Calculated properties

Cs2KInBr2Cl2 [P2/m] / DFT-LDA (remark: doubtful: the cell and its end members may not have kept one structure) / enthalpy of mixing ΔH_mix from the P2/m end members Cs2KInBr4 and Cs2KInCl4 11.53 meV atom⁻¹